DFT results

formula	case	method	remark	infrared intensity per cell for polarization perpendicular to the surface [km/mol]
hydroxylated α-cristobalite SiO2(101) (single silanols, 4.9 OH/nm²)	band of the O-H stretch of weakly hydrogen-bonded OH bonded to Si (the lower in wavenumber of 2 such; one mode per cell) at the reacting site before the step O-HfCl3* + glycol → O-HfCl2(OCH2CH2OH)* + HCl (earlier: HfCl4 binds at O-H and loses Cl as HCl), cell area 1.6 nm²	r2SCAN+rVV10	not checked against measurements	14